DFT results

Task: estimate the r2SCAN+rVV10 result for BaCdPF in P4/nmm.
Answer: lightest principal electron mass 0.21 m0, electron effective mass in the heaviest direction 1.43 m0, splitting between the lowest and next conduction bands at the conduction band minimum 0.57 eV, minimum energy separation to the next conduction band for states near the CBM 0.55 eV, magnitude of the exchange splitting of the conduction band edge 0.00 eV and smallest principal effective mass of holes 0.41 m0

Task: estimate the r²SCAN result for InAl2N3 in Cmc21.
Answer: lightest principal electron mass 0.28 m0, electron effective mass in the heaviest direction 0.29 m0, splitting between the lowest and next conduction bands at the conduction band minimum 2.37 eV, minimum energy separation to the next conduction band for states near the CBM 2.29 eV, magnitude of the exchange splitting of the conduction band edge 0.00 eV and smallest principal effective mass of holes 0.87 m0

Q: What does r2SCAN+rVV10 give for HgZn4S5 in R3m?
A: The lightest principal electron mass is 0.19 m0, the electron effective mass in the heaviest direction is 0.20 m0, the splitting between the lowest and next conduction bands at the conduction band minimum is 1.56 eV, the minimum energy separation to the next conduction band for states near the CBM is 1.29 eV, the magnitude of the exchange splitting of the conduction band edge is 0.00 eV and the smallest principal effective mass of holes is 0.88 m0.

Q: What does r2SCAN+U give for double perovskite Sr2CoNbO6 in Fm-3m?
A: The lightest principal electron mass is 0.62 m0, the electron effective mass in the heaviest direction is 0.62 m0, the splitting between the lowest and next conduction bands at the conduction band minimum is 0.00 eV, the minimum energy separation to the next conduction band for states near the CBM is 0.00 eV, the magnitude of the exchange splitting of the conduction band edge is 0.00 eV and the smallest principal effective mass of holes is 3.97 m0.